L10 CoNi, (110) surface plane, 6.9 Å film / DFT (LDA) (remark: doubtful: it includes the strain energy of another functional's geometry) / surface energy σ 3.00 J/m^2
monoclinic SrRh₂As₂ (P2₁/c), (001) surface plane, 12.6 Å film / PET-OMAD-S (machine-learned potential) / surface energy σ 0.90 J/m^2